Calculated properties

## InYSc6O12 (R-3), keeping the Sc6YGaO12 lattice
HSEsol results
computed band gap: 5.98 eV

## Li2AgBiF6 (R3)
DFT-PBEsol results
computed band gap: 3.33 eV

## Zn6Cd2S5Se3 (P3m1)
r²SCAN+SOC results
computed band gap: 1.23 eV

## FeNi4Ge3 (P4/mmm)
PBEsol+DMFT results
computed band gap: 0.00 eV

## PdRaBaO3 (C2/c)
DFT (LDA) results
computed band gap: 0.00 eV

## ordered Sn0.1Si0.9 (I-4), keeping the GeSi9 lattice
DFT-HSE06 results
computed band gap: 1.08 eV

## Tl3IBr2 (Immm)
DD-RSH-CAM results
computed band gap: 3.21 eV

## HfTaNbC2 (Imm2), +2% biaxial strain in the (001) plane, other dimensions held
DFT-HSE06 results
computed band gap: 0.00 eV

## Pt2ZrS5Se (Cm)
rVV10 results
computed band gap: 0.20 eV

## Ti2HgZnO6 (R3), under uniaxial strain of +2.4% in the [0001] direction, other dimensions fixed
DFT-HSE06 results
computed band gap: 3.84 eV

## PbCdAg2S4 (I-42m)
DFT-HSE06 results
computed band gap: 0.60 eV

## Zn4SSe2Te (P-4m2)
MN12-SX results
computed band gap: 2.06 eV